DFT results

At the ωB97X-D3(BJ) level, the reactant complex of the gas-phase protolysis VOCl3 + N2H4 → VO(NH2NH)Cl2 + HCl (singlet) shows a V–Cl distance (bond broken in the reaction) of 2.21 angstrom, a MBO(V–Cl) for the bond broken during the reaction of 0.98, a H–N distance (bond broken in the reaction) of 1.02 angstrom, a MBO(H–N) for the bond broken during the reaction of 0.97, a V-N bond distance (bond that forms during the reaction) of 2.18 angstrom and a Mayer bond index of the V-N bond that the reaction creates of 0.60.